Simulation summary

Q: What does r²SCAN give for Cu incorporated on the Cd sublattice (CuCd) (next to 4 Se) in Cd4HgS3Se2 [Cm] (1 in 12) (remark: doubtful: the moment doesn't fit the electron count, so bands are partly filled on this k-mesh)?
A: The net spin magnetization integrated over the cell is 0.562 Bohr magnetons and the maximum site-projected spin moment is 0.196 Bohr magnetons.

Q: What does GGA-PBEsol give for a (110)-oriented surface of Ta4Ru5Zn [P4/mmm] (8.9 Å film)?
A: The specific surface energy is 2.34 J/m².

Task: estimate the HSE result for Sc5Pd4Al [P4/mmm].
Answer: D(E) averaged from about 0.2 eV below to about 0.2 eV above EF 0.458 states/eV per atom

Q: What does HISS give for a rubidium atom occupying a potassium lattice site in K$_{2}$AuBr$_{4}$ [P4/mmm, No. 123] (1 in 8)?
A: The D(E) averaged from about 0.4 eV below to about 0.4 eV above EF is 0.298 states/eV per atom.

Q: What does r²SCAN give for Pd incorporated on the Nb sublattice (PdNb) in NbTe4 [C2/c] (1 in 6) (remark: doubtful)?
A: The substitutional energy is 2.05 eV.

Q: What does r²SCAN give for AgBO2 [I-42d]?
A: The heat of formation is -1.55 eV atom⁻¹.

Q: What does mBEEF give for ZrNbSb [I4/mmm]?
A: The calculated band gap is 0.00 eV.

Q: What does r²SCAN give for Ga4SiO8 [C2/m]?
A: The heat of formation is -2.24 eV atom⁻¹.

Task: estimate the r²SCAN result for MnPt3O6 [Cmmm] (remark: not the ground state).
Answer: maximum site-projected spin moment 4.398 Bohr magnetons

Task: estimate the HSE result for neutral antisite W on the Mo sublattice (WMo) (site 3 of 3) in W7Mo5 [Cmmm] (24-atom cell, W-rich) (remark: doubtful: it includes the strain energy of another functional's geometry).
Answer: defect formation energy -0.01 eV

Task: estimate the optB86b-vdW result for Ge incorporated on the Sn sublattice (GeSn) (site 3 of 3) in Mg6Sn5Bi [C2/m] (1 in 10) (remark: doubtful: it includes the strain energy of another functional's geometry).
Answer: substitutional energy 0.17 eV

Task: estimate the SevenNet-0 (machine-learned potential) result for Co6BSn2 [Fm-3m].
Answer: polycrystalline longitudinal sound velocity 5.378 km s⁻¹, aggregate shear-wave velocity VS 2.363 km s⁻¹ and Debye temperature derived from elastic moduli 345.6 K

Q: What does LDA give for β-Ti3Au [Pm-3n]?
A: The D(E) averaged from about 0.4 eV below to about 0.4 eV above EF is 1.045 states/eV per atom.

Q: What does MACE-MPA-0 (machine-learned potential) give for Mg substituting for Sc in C15 ScIr2 [Fd-3m] (1 in 8)?
A: The substitutional energy is 1.54 eV.

Task: estimate the WC result for a (11-20)-oriented surface of MgZn2P2 [P-3m1] (9.8 Å film).
Answer: conduction band minimum below the vacuum level 4.02 eV

Task: estimate the GGA-PBEsol result for a (100)-oriented surface of BaPd2InGe [P4/nmm] (9.0 Å film).
Answer: vacuum work function 3.40 eV